Simulation summary

Within r²SCAN with HSE06 band edges, a tin antisite on the copper site (Sn_Cu) in copper cadmium tin sulphide (space group Pmn2_1) (growth conditions giving the lowest defect formation energy) (remark: further charges may be stable) is found to have a defect formation energy ΔH_D,q (q = +3, E_F = E_V) of 0.83 eV, a defect formation energy ΔH_D,q (q = +2, E_F = E_V) of 0.79 eV, a defect formation energy ΔH_D,q (q = +1, E_F = E_V) of 0.93 eV and a defect formation energy ΔH_D,q (q = 0, E_F = E_V) of 2.05 eV.

ilmenite-type manganese metastannate (0001) (terminated by Mn over 3 O) was studied in r²SCAN+U, where its mean of the two principal surface stresses (tension positive) equals -1.4 N/m.

Within r2SCAN, Hf3TaN (111) (space group Pm-3m) (terminated by N over Hf3Ta) is found to have a work function Φ of 4.57 eV.

Within r2SCAN, RbK2TbV2O8 (0001) (space group P-3m1) (terminated by a half layer of Rb over O) is found to have a Δz of surface Rb (positive away from the slab center) of -0.11 Å.

Within r²SCAN+rVV10, wurtzite magnesium telluride (11-20) (terminated by MgTe over MgTe, from the bulk band edges) is found to have a CBM depth below vacuum of 2.99 eV.

Within r²SCAN with HSE06 band edges, a strontium vacancy (V_Sr) in SrSnSi3O9 (space group P-6c2) (remark: further charges may be stable) is found to have a full width at half maximum of the emission band at 300 K for electron capture at charge -1 of 0.83 eV.

Within r²SCAN+rVV10, CrTeSe (space group C2/m) is found to have an E_f of -0.48 eV/atom.

Within HSE06, the complex formed by a boron atom occupying a carbon lattice site and a vanadium atom occupying a silicon lattice site in 4H-carborundum (remark: shallow levels aren't counted) is found to have a most positive stable charge state of 0 e and a lowest stable q of -2 e.

The (100) surface of Nb2MoRh (space group P4/mmm) (ending in half a plane of MoRh over 2 Nb) was studied in r2SCAN, where its work function Φ equals 3.66 eV.

Within HSE06, the (010) surface of Sr2YTaO6 (space group P21/c) (ending in O over O and SrO, from the bulk band edges) is found to have a CBM depth below vacuum of 1.65 eV.

Within r2SCAN, Sr2InIrO6 double perovskite (011) (terminated by 2 In over O, from the bulk band edges) is found to have a valence band maximum below the vacuum level of 4.84 eV.

Within r2SCAN, the (100) surface of TiSe (space group Pnma) (ending in Se over 2 Ti) is found to have a work function Φ of 4.76 eV.

Within r²SCAN+rVV10 with HSE06 band edges, a phosphorus atom occupying a molybdenum lattice site (P_Mo) in molybdenite (moly disulfide) (space group P6_3/mmc) is found to have a ZPL position for electron capture by a center of charge 0 of 1.00 eV, an E_rel (e⁻ capture at q = 0) of 0.01 eV, a luminescence peak if a centre of charge 0 captures an electron radiatively of 0.99 eV and a full width at half maximum of the emission band at 300 K for electron capture at charge 0 of 0.06 eV.

Te vacancy in CdAlSbTe (space group R3m) was studied in r²SCAN+rVV10 with HSE06 band edges (remark: further charges may be stable), where its emission linewidth at 300 K for hole capture by the -2 charge state equals 0.22 eV.

Within r2SCAN, Sc6S5 (space group C2/m) is found to have a volume of 18.7 Å³ per atom.

Within r2SCAN, Ba2EuReO6 (111) (space group Fm-3m) (terminated by Ba over 3 O and, on the other side, terminated by Eu over Ba) is found to have an average surface energy of the two slab faces of 1.03 J m-2 and an azimuthally averaged mean surface stress (tensile > 0) of 2.0 N/m.

A zirconium atom occupying a lanthanum lattice site (Zr_La) in SrLaAsSe (space group R3m) was studied in r²SCAN+rVV10 with HSE06 band edges, where its (0/+) thermodynamic transition level above the valence band edge equals 1.35 eV and its (0/+) thermodynamic transition level below the conduction band edge equals 0.02 eV.

A bromine antisite on the oxygen site (Br_O) in praseodymium oxide bromide (space group P4/nmm) was studied in r²SCAN+rVV10 with HSE06 band edges (remark: further charges may be stable), where its no. of unpaired e⁻ (charge +1) equals 0.00 and its no. of unpaired e⁻ (charge 0) equals 1.

Within r²SCAN+rVV10 with HSE06 band edges, an arsenic vacancy (V_As) in Ca3In2As4 (space group Pnnm) (Wyckoff site 4g, x = 0.26, y = 0.57, z = 0, growth conditions minimizing the defect's E_form) is found to have a defect formation energy at mid-gap of 1.41 eV.

An oxygen vacancy (V_O) in sodium orthoplumbate (space group P-1) (2i site at (0.01, 0.69, 0.62)) was studied in HSE06 (remark: further charges may be stable), where its (+/2+) thermodynamic transition level above the valence band edge equals 1.32 eV, its (+/2+) thermodynamic transition level below the conduction band edge equals 1.50 eV, its (0/+) thermodynamic transition level above the valence band edge equals 1.55 eV and its (0/+) thermodynamic transition level below the conduction band edge equals 1.26 eV.

Within r²SCAN+U+rVV10, CsMoH2Br8 (space group P-1) is found to have an E_f of -0.69 eV/atom.

A silicon atom occupying a gallium lattice site (Si_Ga) in gallium monophosphide was studied in HSE06, where its net spin moment at charge +1 equals 0 μ_B.

Within r²SCAN with HSE06 band edges, O on Sb's site in half-Heusler ScPdSb (space group F-43m) (in the growth that favours it most) is found to have a defect formation energy at mid-gap of 4.53 eV.

The complex formed by carbon on a lattice site and nitrogen at an interstitial site (C_Si–N_i) in elemental silicon was studied in HSE06, where its complex binding energy (positive if bound) for C_Si (q = 0) + N_i (q = +1) ⇌ (C_Si–N_i) (q = +1) equals 0.77 eV, its complex binding energy (positive if bound) for C_Si (q = 0) + N_i (q = 0) ⇌ (C_Si–N_i) (q = 0) equals 0.83 eV and its complex binding energy (positive if bound) for C_Si (q = 0) + N_i (q = -1) ⇌ (C_Si–N_i) (q = -1) equals 0.72 eV.